DD-RSH-CAM predicts that a Pb-on-Si substitution in alpha-quartz SiO₂ (remark: spin-orbit coupling matters here, and is left out; a charge may not be stable; the carriers may be the host's own; the host's gap may be too wide) has an ε(+/2+) − Ev of 0.20 eV and an Ec − ε(+/2+) of 10.73 eV.